{"compound": "(100)-oriented TiVO4 surface", "space_group": "Pmma", "system": "7.6-Å-thick slab", "method": "PBEsol", "γ_surf [J/m2]": 0.57}
{"compound": "(001)-oriented RuPS surface", "space_group": "P21/c", "system": "8.1-Å-thick slab", "method": "PBEsol", "γ_surf [J/m2]": 1.14}
{"compound": "CoNi2Au3Sn6", "space_group": "C2/m", "system": "(100) surface, 6.3 Å film", "method": "HSE03", "remark": "doubtful: it includes the strain energy of another functional's geometry", "γ_surf [J/m2]": 1.13}
{"compound": "(010)-oriented ScCoP surface", "space_group": "Pnma", "system": "7.4-Å-thick slab", "method": "PBEsol", "γ_surf [J/m2]": 2.30}
{"compound": "MgHgS2", "space_group": "Cm", "system": "(010) surface, 10.3 Å film", "method": "PBEsol", "γ_surf [J/m2]": 0.43}
{"compound": "(010)-oriented La2YRhPd2Sn3 surface", "space_group": "Amm2", "system": "19.6-Å-thick slab", "method": "BEEF-vdW", "remark": "doubtful: it includes the strain energy of another functional's geometry", "γ_surf [J/m2]": 1.08}
{"compound": "(110)-oriented ordered Ba0.25Sr0.75S surface", "space_group": "P4/mmm", "system": "15.2-Å-thick slab", "method": "PBEsol", "γ_surf [J/m2]": 0.38}
{"compound": "(100)-oriented Mg3SSe2 surface", "space_group": "Immm", "system": "9.5-Å-thick slab", "method": "r2SCAN", "γ_surf [J/m2]": 0.91}
{"compound": "(100)-oriented Li2RaSiS4 surface", "space_group": "I-42m", "system": "6.6-Å-thick slab", "method": "r2SCAN", "γ_surf [J/m2]": 0.46}
{"compound": "(110)-oriented Mg3AuZn2 surface", "space_group": "P4/mmm", "system": "4.7-Å-thick slab", "method": "PET-OMat-S (machine-learned potential)", "γ_surf [J/m2]": 0.68}
{"compound": "(001)-oriented MnCo2 surface", "space_group": "Cmcm", "system": "3.9-Å-thick slab", "method": "vdW-DF2", "remark": "doubtful: it includes the strain energy of another functional's geometry", "γ_surf [J/m2]": 1.94}
{"compound": "(110)-oriented BaCd surface", "space_group": "Pm-3m", "system": "14.7-Å-thick slab", "method": "PBEsol", "γ_surf [J/m2]": 0.49}